crystal & symmetry & case & theory & remark & result \\
\hline
ordered In$_{0.25}$Ga$_{0.75}$P$_{0.75}$As$_{0.25}$ & P1, #1 & neutral interstitial In, 32-atom cell, μ$_i$ = μ$_i$(pure element) & DFT (PBEsol) & - & defect formation energy 4.05 eV \\
ordered Sc$_{0.5}$Al$_{0.25}$In$_{0.25}$N & Pmm2, #25 & - & LAK & doubtful: it includes the strain energy of another functional's geometry & heat of formation -1.23 eV atom⁻¹ \\
Hf1 Se1 Te1 & P3m1, #156 & - & optB88-vdW & - & DOS near E$_F$ (about ±0.2 eV) 0.193 states/eV per atom; average Fermi velocity 3.955 10⁵ m/s \\
BaMn2Sb2 & I4/mmm & (101) surface, 4.2 Å film & DFT-LDA & not the ground state & work function 4.29 eV \\
MgLuIn3Ga3 & P-4m2 & - & DFT (PBEsol) & - & length of lattice vector a 4.412 Å; c 8.500 Å \\
ordered Ba$_{0.5}$Ca$_{0.5}$Sb$_2$ & Pm, #6 & substitutional Cd impurity at the Sb site (site 4 of 4), 1-in-16 replacement & DFT (PBE) & - & ΔE$_{sub}$ 0.16 eV \\
Sc4InN5 & C2/m & C substituting for N (next to 1 In and 5 Sc), 1 in 15 & MACE-MPA-0+D3(BJ) (machine-learned potential) & - & ΔE$_{sub}$ 3.38 eV \\
Li8SiGeO8 & Amm2 & - & LAK & - & atomic volume 9.4 Å3/atom \\